First-principles data

* Hf-Fe-Al compound HfFeAl in Imma, double counting: fixed, kelvin: 600, wavelength: 633: r2SCAN+DMFT at 600 K with a fixed double counting, paramagnetic, from the conductivity under 0.5 eV plasma energy ħω_p from σ1(ω) below 0.5 eV in dynamical mean-field theory 4.41 eV